Calculated properties

orthorhombic Ba2YPd3Sb4 [C222], Ag on the Pd site (AgPd) (4-fold site), site fraction 1/9
functional: HSE
remark: doubtful: it includes the strain energy of another functional's geometry
substitution energy: 0.42 eV

triclinic InGa6P7 [P1], Ge on the P site (GeP) (site 4 of 4), site fraction 1/21
functional: GGA-PBEsol
substitution energy: 1.56 eV